a-Al2O3 with an OH site density of 7.2 sites/nm², reaction O-H* + Si2H6 → O-SiH2(SiH3)* + H2, 1.11 nm² periodic slab model by HSE06-D3(BJ)//r2SCAN+rVV10 (remark: r2SCAN+rVV10 missed its lab check on barriers; one patch of a glass that a learned potential made; the slab has a lower form) → transition-state energy relative to the separated reactants 0.37 eV